| Crystal | Symmetry | Case | Method | Mean transverse strain [%] |
|---|---|---|---|---|
| Sc2MnAgC | P4/mmm | +1% uniaxial strain along [001] | DFT-r2SCAN | -0.185 |
| OSSb | I4/mmm | +2% uniaxial strain along [110] | DFT-r2SCAN | -0.369 |
| Al4CdP4Te | R3m | +1% uniaxial strain along [11-20] | DFT-r2SCAN | -0.251 |
| SnC | P42/mnm | +0.5% uniaxial strain along [001] | DFT-r2SCAN | -0.120 |